Calculated properties

crystal & case & method & remark & zero-point correction to the forward barrier (with hydrogen) [eV] & zero-point correction to the forward barrier (with deuterium) [eV] & zero-point correction to the reverse barrier (with hydrogen) [eV] & zero-point correction to the reverse barrier (with deuterium) [eV] & zero-point correction to the reaction energy (with hydrogen) [eV] & zero-point correction to the reaction energy (with deuterium) [eV] \\
\hline
regular Si-O bond near the interface of SiO2-covered polar 4H-SiC faces (model 3) & 0.2 Å into the amorphous SiO2 from interface 1, the Si face, (0001), of 4H-SiC against SiO2, total charge 0, reaction: Si-O + NH3 → Si-NH2 + H-O & r²SCAN & one path at one site in one model; the bonds that change differ from those named; only H's modes are counted, with one too many at the saddle; not checked against measurements & -0.034 & -0.024 & -0.004 & -0.003 & -0.030 & -0.021 \\